Calculated properties

Q: What does DFT-r2SCAN give for hexagonal LaPtTlH2 (space group P63/mmc)?
A: The average volume per atom is 16.4 Å³ per atom.